L12 TiAl3 in Pm-3m (+1.5% biaxial strain in the (001) plane, other dimensions held) was studied in MN15-L, where its D(E) averaged from about 0.2 eV below to about 0.2 eV above E_F equals 0.556 states/eV per atom and its ⟨v_F⟩ equals 5.389 10⁵ m/s. Within HSE12s, Ge₃Zn₂ in C2/m, no. 12 (fixed Mg₂Ge₃ cell) is found to have a D(E) averaged from about 0.2 eV below to about 0.2 eV above E_F of 0.413 states/eV per atom. AlSnTe₃ in P3̄1m, no. 162 was studied in r²SCAN+D3(BJ), where its theoretical lowest direct band-gap energy E_dir equals 1.067 eV. CsF₆MgSc in P312, no. 149 was studied in SevenNet-0 (machine-learned potential) (remark: without LO-TO splitting), where its highest Γ-point phonon frequency equals 472 cm-1. Within DFT-r2SCAN, Ba₂NaO₆Pt in P4/mmm, no. 123 is found to have a ρ of 6.861 g/cm^3, an average nearest-neighbor distance of 2.169 Å, a unit-cell parameter a of 4.152 Å, a unit-cell parameter c of 8.266 Å and a mean bond length between the Na site and its 4 nearest neighbours of 2.076 Å. Be₂Cd₅S₆Se in R3m, no. 160 was studied in AK13, where its theoretical lowest direct band-gap energy E_dir equals 2.942 eV. Within r²SCAN+rVV10, Fe₂Ga₂Se₅ in P3̄m1, no. 164 (remark: not the ground state) is found to have a heat of formation of -0.44 eV per atom. Within r²SCAN+rVV10, TlH2N in P21/m (+0.5% biaxial strain in the (001) plane) is found to have a volume per atom of 13.3 Å3/atom. Se₂SiTa in P6₃/mmc, no. 194 was studied in DFT-r2SCAN, where its ρ equals 7.144 g/cm^3, its average nearest-neighbor distance equals 2.596 Å, its unit-cell parameter a equals 3.366 Å, its unit-cell parameter c equals 17.38 Å and its mean bond length between the Si site and its 2 nearest neighbours equals 2.656 Å. Sc2Zn in I4/mmm was studied in MACE-MPA-0 (machine-learned potential) (remark: without LO-TO splitting), where its highest Γ-point phonon frequency equals 151 cm-1. Mo2Al3 in I4/mmm (+2.4% biaxial strain in the (001) plane) was studied in DFT-HSE06, where its volume per atom equals 15.7 Å3/atom. ordered RuMoSi₁.₅Ge₀.₅ in P4mm, no. 99 was studied in DFT-PBEsol, where its volume per atom equals 13.3 Å3/atom. Within SCAN+rVV10, Al₄Cr₃ in I4/mmm, no. 139 is found to have a theoretical E_g of 0.00 eV. ordered Hf₀.₂₅Zr₀.₇₅Se₃ in Cm, no. 8 (under uniaxial strain of -1.5% in the [010] direction) was studied in r²SCAN+D3(BJ), where its electron effective mass m* equals 0.42 m_e. Within DFT-r2SCAN, B₄BiP₃ in I4̄2m, no. 121 is found to have a bulk modulus B_0 of 143 GPa. Within DFT-PBEsol, AlCuMgTe₃ in Cm, no. 8 is found to have a heat of formation of -0.44 eV per atom. Within DFT-HSE06, BiScTe in P4/nmm, no. 129 is found to have a bulk modulus B_0 of 65 GPa. Within DFT-HSE06, F₈TlV in Amm2, no. 38 (uniaxial [001] strain of +2%, laterally clamped) (remark: doubtful) is found to have a m_h* (harmonic average over directions) of 0.866 m_e. HfSn₂Te₆ in C2/m, no. 12 was studied in MS1 (remark: doubtful: it includes the strain energy of another functional's geometry), where its heat of formation equals -0.30 eV per atom. Au₃Sc₄Zn in P4/mmm, no. 123 was studied in DFT-r2SCAN, where its volume per atom equals 19.2 Å3/atom. BiPb₂Se₆Ti in R3̄, no. 148 was studied in MS1, where its D(E) averaged from about 0.2 eV below to about 0.2 eV above E_F equals 0.513 states/eV per atom. Se₈TaTi₂V in P1̄, no. 2 was studied in PET-OMat-S (machine-learned potential) (remark: doubtful: it includes the strain energy of another functional's geometry), where its heat of formation equals -0.92 eV per atom. Ba₂InP₂ in Cmc2₁, no. 36 (biaxially strained by +1.5% in the (001) plane) was studied in DFT (LDA) (remark: doubtful), where its D(E) averaged from about 0.2 eV below to about 0.2 eV above E_F equals 0.318 states/eV per atom. Cr₅Ge₂Ti in P4̄m2, no. 115 (under an applied pressure of 12 GPa) was studied in DFT-PBEsol, where its theoretical E_g equals 0.00 eV.